DFT results

formula  system  method  remark  result
tricarbonyl(1,3-cyclohexadiene)ruthenium adsorbed on bare W(110)  coverage 0.88 per nm², intact  r2SCAN+rVV10  at best metastable, as a reacted form is lower in r2SCAN+rVV10  net Bader charge of the adsorbate -3.24 e; change in work function on adsorption (ΔΦ) -0.88 eV
SiMeCl3 adsorbed on bare Mo(110)  0.89 intact molecules per nm²  r2SCAN+rVV10  at best metastable, as a reacted form is lower in r2SCAN+rVV10  net Bader charge of the adsorbate -0.10 e; change in work function on adsorption (ΔΦ) -0.83 eV
BuNH2 adsorbed on bare TiN(100)  0.86 intact molecules per nm²  r2SCAN+rVV10  -  net Bader charge of the adsorbate -0.01 e; change in work function on adsorption (ΔΦ) -0.65 eV
C(CHCH)CCHCHCHCH ring adsorbed on Ru(10-15)  -  rev-vdW-DF2  -  net Bader charge of the adsorbate -1.11 e; change in work function due to adsorption of one adsorbate per 1.35 nm² -0.53 eV; highest adsorbate normal-mode frequency (harmonic approximation) 3090 cm^-1
HCl on the bare, symmetric-dimer (2×1)-reconstructed diamond(100) surface  0.99 intact molecules per nm²  r2SCAN+rVV10  a lower magnetic state wasn't used; at best metastable, as a reacted form is lower in r2SCAN+rVV10  net Bader charge of the adsorbate -0.04 e; change in vacuum level on adsorption 0.31 eV
GaMe3 adsorbed on hydroxylated rutile SnO2(110), with 4.7 terminal OH and 4.7 bridging OH per nm²  coverage 0.78 per nm², intact  r2SCAN+rVV10  -  net Bader charge of the adsorbate -0.03 e; change in vacuum level on adsorption 0.43 eV
Ta(CH3) adsorbate on TaSi2(10-12), Si-terminated  -  rev-vdW-DF2  -  net Bader charge of the adsorbate 0.67 e; change in work function due to adsorption of one adsorbate per 1.53 nm² -0.15 eV; highest adsorbate normal-mode frequency (harmonic approximation) 2982 cm^-1
Al(N(CH3)2)I surface species on Al3Ti(110) cut so that Al forms the outermost layer  -  rev-vdW-DF2  -  net Bader charge of the adsorbate -0.68 e; change in work function due to adsorption of one adsorbate per 1.4 nm² -0.17 eV; highest adsorbate normal-mode frequency (harmonic approximation) 2983 cm^-1
SiH3 adsorbed on Ru/Si-terminated CsCl-type RuSi(110)  -  rev-vdW-DF2  -  net Bader charge of the adsorbate 0.11 e; change in work function due to adsorption of one adsorbate per 0.97 nm² -0.06 eV; highest adsorbate normal-mode frequency (harmonic approximation) 2110 cm^-1
CH adsorbed on (111)-oriented NiSi with Ni/Si termination after predeposition of 13.0 Si atoms/nm²  1.16 nm² surface supercell  rev-vdW-DF2  -  net Bader charge of the adsorbate -1.84 e; ΔΦ_ads -0.15 eV; highest adsorbate normal-mode frequency (harmonic approximation) 2983 cm^-1
Co2(CO)8/α-cristobalite SiO2(101), single-silanol density 4.9 nm⁻²  0.61 intact molecules per nm²  r2SCAN+rVV10  -  net Bader charge of the adsorbate -0.02 e; change in vacuum level on adsorption -0.21 eV
CH2 adsorbed on Ir(111) already carrying 7.8 CO adsorbates per square nanometre  1.03 nm² surface supercell  rev-vdW-DF2  the layer rearranges into a higher form than its reference, and a lower one may exist  net Bader charge of the adsorbate -0.20 e; ΔΦ_ads -0.11 eV; highest adsorbate normal-mode frequency (harmonic approximation) 2985 cm^-1
B2H6 adsorbed at the fluorinated (0001) face of α-Al2O3, 15.3 bridging F per square nanometre  0.73 intact molecules per nm²  r2SCAN+rVV10  -  net Bader charge of the adsorbate 0.01 e; change in vacuum level on adsorption 0.01 eV
atomic Cl adsorbed on hydroxylated β-Ga2O3(010), with 5.8 terminal OH and 5.8 bridging OH per nm²  areal density of adsorbates: 0.73 nm⁻²  r2SCAN+rVV10  -  net Bader charge of the adsorbate -0.36 e; change in vacuum level on adsorption 0.20 eV; absolute Hirshfeld spin moment of the adsorbate 0.46 μ_B
MeOH adsorbed on fluorinated monoclinic HfO2(-111), with 18.3 F per nm²  0.76 intact molecules per nm²  r2SCAN+rVV10  the surface is metastable, as it has a lower form; a bond of the surface opens  net Bader charge of the adsorbate 0.09 e; change in vacuum level on adsorption -0.48 eV
CH2CCCHCHCHCC adsorbed on the Al/Ir-terminated IrAl(110) surface  -  rev-vdW-DF2  -  net Bader charge of the adsorbate -2.03 e; change in work function due to adsorption of one adsorbate per 1.02 nm² -0.85 eV; highest adsorbate normal-mode frequency (harmonic approximation) 3093 cm^-1
atomic C adsorbed on Al-terminated RuAl(100)  -  rev-vdW-DF2  -  net Bader charge of the adsorbate -2.50 e; change in work function due to adsorption of one adsorbate per 1.07 nm² 0.45 eV; highest adsorbate normal-mode frequency (harmonic approximation) 504 cm^-1
BiMe3 adsorbed on bare Cu(111)  coverage 1.14 per nm², intact  r2SCAN+rVV10  -  net Bader charge of the adsorbate 0.26 e; change in work function on adsorption (ΔΦ) -1.10 eV
SiSiSi ring adsorbed on Rh(211)  -  rev-vdW-DF2  an adsorbate's atoms are at most weakly bonded to each other; some starts fell apart, so it may be short-lived  net Bader charge of the adsorbate 1.70 e; change in work function due to adsorption of one adsorbate per 1.07 nm² -0.11 eV; highest adsorbate normal-mode frequency (harmonic approximation) 327 cm^-1
RhCl(CO) on Si-terminated MnP-type RhSi(011), axes b < a < c  -  rev-vdW-DF2  some starts fell apart, so it may be short-lived  net Bader charge of the adsorbate -0.76 e; change in work function due to adsorption of one adsorbate per 1.58 nm² 0.37 eV; highest adsorbate normal-mode frequency (harmonic approximation) 1981 cm^-1
BCl3/Si(100)-(2×1) with OH and H on opposite ends of each dimer and every OH on the same side of the row  0.85 intact molecules per nm²  r2SCAN+rVV10  at best metastable, as a reacted form is lower in r2SCAN+rVV10; some Bader basins are ill defined  net Bader charge of the adsorbate -0.02 e
CF_ads on cobalt (0001)  -  rev-vdW-DF2  -  net Bader charge of the adsorbate -0.50 e; change in work function due to adsorption of one adsorbate per 0.85 nm² 0.13 eV; highest adsorbate normal-mode frequency (harmonic approximation) 1119 cm^-1
RuO4 adsorbed on 4H-SiC(0001), with one H on each top Si atom  coverage 1.02 per nm², intact  r2SCAN+rVV10  at best metastable, as a reacted form is lower in r2SCAN+rVV10  net Bader charge of the adsorbate -0.05 e; change in vacuum level on adsorption 0.06 eV
tBuCOOH adsorbed on bare Cu2O(111)  0.81 intact molecules per nm²  r2SCAN+rVV10  -  net Bader charge of the adsorbate 0.02 e; change in vacuum level on adsorption -0.64 eV
Al(CH3)2 on the Al-precovered (12.8 atoms nm⁻²), Al/Ni-terminated NiAl(110) surface  0.94 nm² surface supercell  rev-vdW-DF2  an adsorbed state may be short-lived  net Bader charge of the adsorbate 0.22 e; ΔΦ_ads 0.04 eV; highest adsorbate normal-mode frequency (harmonic approximation) 3008 cm^-1
Al(CH3)2Cl adsorbed on the N-precovered Al-terminated θ-CuAl2(001) surface (10.9 N atoms/nm²)  1.46 nm² surface supercell  rev-vdW-DF2  the surface itself rearranges; may include a further rebuilding of the surface  net Bader charge of the adsorbate -0.05 e; ΔΦ_ads 0.29 eV; highest adsorbate normal-mode frequency (harmonic approximation) 2990 cm^-1
CH3NC(ads) on β-Mo2N(001) (Mo/N-term.)  -  rev-vdW-DF2  -  net Bader charge of the adsorbate -1.13 e; change in work function due to adsorption of one adsorbate per 1.08 nm² -0.25 eV; highest adsorbate normal-mode frequency (harmonic approximation) 3024 cm^-1
Sc(Me-amd) adsorbed on Al/Sc-terminated Al3Sc(111)  Me-amd: N,N'-dimethylacetamidinate  rev-vdW-DF2  -  net Bader charge of the adsorbate 0.85 e; change in work function due to adsorption of one adsorbate per 1.16 nm² -0.96 eV; highest adsorbate normal-mode frequency (harmonic approximation) 3055 cm^-1
cyclo[C(CH3)(SiCl)CHCHCHCH] adsorbed on Si-terminated PtSi(011) (axes b < a < c)  -  rev-vdW-DF2  the surface itself rearranges  net Bader charge of the adsorbate -0.79 e; change in work function due to adsorption of one adsorbate per 1.58 nm² -0.41 eV; highest adsorbate normal-mode frequency (harmonic approximation) 3095 cm^-1
CH3CH2CHC adsorbed on Si-terminated hexagonal MoSi2(10-11)  -  rev-vdW-DF2  -  net Bader charge of the adsorbate -1.45 e; change in work function due to adsorption of one adsorbate per 1.07 nm² -0.49 eV; highest adsorbate normal-mode frequency (harmonic approximation) 3014 cm^-1
TiCp2 adsorbed on Si-terminated C54-TiSi2(111)  -  rev-vdW-DF2  -  net Bader charge of the adsorbate 0.48 e; change in work function due to adsorption of one adsorbate per 1.82 nm² -0.77 eV; highest adsorbate normal-mode frequency (harmonic approximation) 3152 cm^-1
CCHCHC adsorbed on Al-terminated γ-TiAl(110)  -  rev-vdW-DF2  -  net Bader charge of the adsorbate -3.61 e; change in work function due to adsorption of one adsorbate per 1.37 nm² -0.18 eV; highest adsorbate normal-mode frequency (harmonic approximation) 3002 cm^-1